DFT results

isotropic Eliashberg theory in PBEsol gives Y₂AlS (space group Cmcm, #63) a superconducting transition temperature from isotropic Eliashberg theory of 0.2 K.
DFT-r2SCAN predicts that ullmannite-type IrSbSe (space group P2₁3, #198) has a net spin moment of 0.0 μ_B/atom.
DFT-r2SCAN predicts that Ag₂IrO₄ (space group C2/m, #12) has a formation energy from the elements of -0.5 eV per atom.
G0W0@r2SCAN gives double perovskite NiMnSc₂O₆ (gap: G0W0, wavelength: 413, thickness: 200) (remark: by VASP) a theoretical G₀W₀ quasiparticle gap to which the spectrum is aligned of 2.83 eV.
DFT-r2SCAN predicts that Cu₂ZrAl (space group P4/mmm, #123) has a formation energy from the elements of -0.2 eV per atom.
DFT-r2SCAN predicts that MgNi₃Si₂ (space group Imma, #74) has a net spin moment of 0.0 μ_B/atom.
r2SCAN+U gives BiMn₂O₆ (space group P3̄1m, #162) (remark: without scattering by spins) a lattice thermal conductivity along the a axis at 300 K from the Boltzmann transport equation with r2SCAN+U of 9.27 W m⁻¹ K⁻¹, a κ_lat,b (300 K, BTE, r²SCAN+U) of 9.27 W m⁻¹ K⁻¹, a κph ∥ c (300 K, BTE, r2SCAN with Hubbard U) of 5.65 W m⁻¹ K⁻¹, a r2SCAN+U Boltzmann-transport lattice thermal conductivity κl along the highest-κ direction at 300 K of 9.27 W m⁻¹ K⁻¹ and a r2SCAN+U BTE mean phonon thermal conductivity at 300 K neglecting phonon-isotope scattering of 8.08 W m⁻¹ K⁻¹.
r2SCAN+rVV10 predicts that BiScO4 (space group P2/c) has a maximum acousto-optic figure of merit M2 for longitudinal waves of 8.24 10⁻¹⁵ s³/kg, a largest Brillouin scattering figure of merit n⁷p²/ρv of 339.6 10⁻⁹ m² s/kg, an orientation-averaged dn/dp of -4.73 10⁻³ per GPa and a maximum stress-optic coefficient of 9.60 per TPa.